compound; symmetry; functional; remark; energy of mixing from LaLu2Ga2 and LaZr2Ga2 in the I4/mmm structure [meV/atom]
La2Lu3ZrGa4; C222; OFR2; doubtful: it includes the strain energy of another functional's geometry; 20.36